Calculated properties

We ran HSE06 on r2SCAN geometries on an O atom (bonded to 2 In and 2 Zn; 2.88 Å from the defect) at an O vacancy holding one H (charge +1; as H on metal; the missing O was bonded to 3 In and 1 Zn; nearest metals In at 2.0 Å, Zn at 2.2 Å, In at 2.2 Å, In at 2.7 Å and Zn at 3.3 Å) in amorphous InZnO_x (In/Zn = 2/1) (remark: such values missed their lab check; a learned potential made the glass) and found that its quadrupole coupling C_Q of ¹⁷O is 3.30 MHz.
We ran LAK on r2SCAN geometries on an O atom (bonded to 1 In, 1 Ga and 2 Zn at 1.90 to 2.24 Å) in amorphous In-Ga-Zn oxide (In:Ga:Zn = 3:2:1) (defect-free, quenched sample 4) (remark: such values missed their lab check; a learned potential made the glass) and found that its quadrupole coupling C_Q of ¹⁷O is 2.42 MHz.
We ran LAK on r2SCAN geometries on an O atom (bonded to 2 In and 1 Ga at 1.94 to 2.09 Å) in amorphous InGaO_x (In/Ga = 3/1) (quenched structure 7, no defects) (remark: such values missed their lab check; a learned potential made the glass) and found that its quadrupole coupling C_Q of ¹⁷O is 4.77 MHz.
When an O atom (bonded to 1 In, 1 Ga and 2 Zn; to 1 In and 3 Zn without the defect; 2.91 Å from the defect) at an O vacancy with one H 2.1 Å away (charge -1; as H on metal; the missing O was bonded to 2 In, 1 Ga and 1 Zn; the metals nearest to the vacant site are In at 1.3 Å, In at 2.1 Å, Ga at 2.3 Å, Zn at 2.7 Å and Ga at 3.4 Å) in amorphous InGaZnO₄ cooled from the melt at 3 K/ps is calculated with HSE06 on r2SCAN geometries (remark: such values missed their lab check; a learned potential made the glass; metals trap two of the electrons, and in HSE06 such forms are almost never as stable as charge +1), the quadrupole coupling C_Q of ¹⁷O is 2.56 MHz.